Q: What does ωB97M-V/SMD//B3LYP-D4 with no outer waters give for [Pb(C$_{6}$H$_{4}$O$_{7}$)(H$_{2}$O)]²⁻(aq) (distorted seesaw, singlet, ligand bound by 1 alcohol O and 2 carboxyl O; ligand, in any protonation state: citrate)?
A: The Pb–O Wiberg bond order to the ligand's alcohol group is 0.52, the min. Wiberg BO for Pb–O(carboxyl) is 0.26, the maximum bond order (Wiberg) between Pb and a coordinated carboxyl O is 0.35 and the Wiberg bond index for Pb–O(aqua) is 0.16.